Simulation summary

compound  space group  system  method  result
tetragonal Li2NiB2  P4/mbm  -  GGA-PBEsol  E_form 0.1 eV/atom
trigonal MgB12H9  P-3m1  (0001) surface  r²SCAN  ionization energy 4.4 eV
orthorhombic HfTaN3  Ibca  -  r²SCAN  theoretical density 11.01 g cm⁻³; cohesion energy 7.32 eV/atom
trigonal Fe2Co3Ge  P-3m1  -  r²SCAN  shear elastic modulus 108 GPa; modulus of elasticity 276 GPa
YCo2Cu3  P6/mmm  -  GGA-PBEsol  shear elastic modulus 65 GPa; modulus of elasticity 170 GPa
tetragonal NaSrMgBiSe  P4/nmm  (1 1 0) surface  r2SCAN+rVV10  surface energy γ 0.6 J/m2
hexagonal Cu5MnGa6O13  P-6m2  -  r2SCAN+U  theoretical density 6.04 g cm⁻³; formation energy ΔEcp relative to the most competing phases 62 meV/atom; electronic density of states at the Fermi level N(EF) 0.01 per eV per atom
rhombohedral InSn3Sb  R3m  -  r2SCAN+rVV10  magnetic moment per atom 0.0 μ_B/atom